According to r²SCAN with semicore states, an In atom (bonded to 6 O at 2.05 to 2.37 Å) in low-density amorphous structure of InGaZnO4 at 5.53 grams per cubic centimetre (defect-free, quenched sample 7) (remark: such values missed their lab check, which had only other elements; a learned potential made the glass) has a nuclear quadrupole interaction constant C_Q(¹¹⁵In) of 251 MHz.